With rVV10, we obtain for PbTiO<sub>3</sub> in P4mm a relative energy E<sub>rel</sub> (reference: Pm-3m structure) of -19.81 meV atom⁻¹.

With GGA-PBEsol, we obtain for SrSnO<sub>3</sub> in Cmcm a relative energy E<sub>rel</sub> (reference: Pm-3m structure) of 4.22 meV atom⁻¹.

With optB86b-vdW, we obtain for CsPbCl3 in Amm2 (remark: doubtful: it includes the strain energy of another functional's geometry) a relative energy E<sub>rel</sub> (reference: Pm-3m structure) of -14.23 meV atom⁻¹.

Calculations on YAH (YAlO<sub>3</sub>) with r²SCAN (remark: doubtful) yield a relative energy E<sub>rel</sub> (reference: Pm-3m structure) of -4.86 meV atom⁻¹.

Calculations on SrTiO<sub>3</sub> in Amm2 with GGA-PBE yield a relative energy E<sub>rel</sub> (reference: Pm-3m structure) of -1.35 meV atom⁻¹.

With WC, we obtain for cubic BaZrO<sub>3</sub> in Pm-3m (P4mm symmetry prior to optimization) (remark: doubtful: it includes the strain energy of another functional's geometry) a relative energy E<sub>rel</sub> (reference: Pm-3m structure) of 0.34 meV atom⁻¹.

Calculations on yellow-phase CsPbI<sub>3</sub> with AM05 (remark: doubtful: it includes the strain energy of another functional's geometry) yield a relative energy E<sub>rel</sub> (reference: Pm-3m structure) of -29.40 meV atom⁻¹.

Calculations on PbHfO<sub>3</sub> in P4mm with SevenNet-0 (machine-learned potential) yield a relative energy E<sub>rel</sub> (reference: Pm-3m structure) of -25.89 meV atom⁻¹.

With SevenNet-l3i5 (machine-learned potential), we obtain for SrZrO3 in P4/mbm a relative energy E<sub>rel</sub> (reference: Pm-3m structure) of -35.49 meV atom⁻¹.

Calculations on cubic AlF<sub>3</sub> (initial space group R32) with LDA (remark: doubtful: it includes the strain energy of another functional's geometry) yield a relative energy E<sub>rel</sub> (reference: Pm-3m structure) of -0.01 meV atom⁻¹.

Calculations on rhombohedral LaGaO<sub>3</sub> in R-3c (R3c symmetry prior to optimization) with GGA-PBE yield a relative energy E<sub>rel</sub> (reference: Pm-3m structure) of -60.06 meV atom⁻¹.

With GGA-PBEsol, we obtain for CsPbBr<sub>3</sub> in I4/mcm a relative energy E<sub>rel</sub> (reference: Pm-3m structure) of -13.16 meV atom⁻¹.

With LDA, we obtain for Te in C2/m (remark: doubtful: it includes the strain energy of another functional's geometry) a relative energy E<sub>rel</sub> (reference: Pm-3m structure) of 2.62 meV atom⁻¹.

Calculations on PbZrO<sub>3</sub> in P4mm with r²SCAN (remark: doubtful: it includes the strain energy of another functional's geometry) yield a relative energy E<sub>rel</sub> (reference: Pm-3m structure) of -48.72 meV atom⁻¹.

Calculations on BiGaO3 in R-3c with GGA-PBE (remark: doubtful: it includes the strain energy of another functional's geometry) yield a relative energy E<sub>rel</sub> (reference: Pm-3m structure) of -107.0 meV atom⁻¹.

With GGA-PBE, we obtain for Sb in P6<sub>3</sub>/mmc (remark: doubtful: it includes the strain energy of another functional's geometry) a relative energy E<sub>rel</sub> (reference: Pm-3m structure) of 87.26 meV atom⁻¹.

With rigid-ion Morse (force field), we obtain for cubic perovskite BaGeO<sub>3</sub> (C2/m symmetry prior to optimization) a relative energy E<sub>rel</sub> (reference: Pm-3m structure) of 0.00 meV atom⁻¹.

Calculations on ordered Hg<sub>0.75</sub>Zn<sub>0.25</sub> in I4/mmm with GGA-PBE (remark: doubtful: it includes the strain energy of another functional's geometry) yield a relative energy E<sub>rel</sub> (reference: Pm-3m structure) of -0.70 meV atom⁻¹.

Calculations on N-phase NaNbO<sub>3</sub> with SevenNet-0 (machine-learned potential) yield a relative energy E<sub>rel</sub> (reference: Pm-3m structure) of -29.59 meV atom⁻¹.

With PBE+D3(BJ), we obtain for RbF in P63/mmc (remark: doubtful: it includes the strain energy of another functional's geometry) a relative energy E<sub>rel</sub> (reference: Pm-3m structure) of -17.47 meV atom⁻¹.

With GGA-PBEsol, we obtain for Ti<sub>3</sub>Nb in Amm2 (remark: doubtful: it includes the strain energy of another functional's geometry) a relative energy E<sub>rel</sub> (reference: Pm-3m structure) of -38.41 meV atom⁻¹.

With LDA, we obtain for TaRu3 in R-3m (remark: doubtful: it includes the strain energy of another functional's geometry) a relative energy E<sub>rel</sub> (reference: Pm-3m structure) of -2.18 meV atom⁻¹.

With SCC-DFTB (tight binding), we obtain for Si in Pm-3m (started as R-3m) (remark: doubtful: it includes the strain energy of another functional's geometry) a relative energy E<sub>rel</sub> (reference: Pm-3m structure) of -3.61 meV atom⁻¹.

Calculations on body-centered cubic Sn with GFN1-xTB (tight binding) yield a relative energy E<sub>rel</sub> (reference: Pm-3m structure) of -644.7 meV atom⁻¹.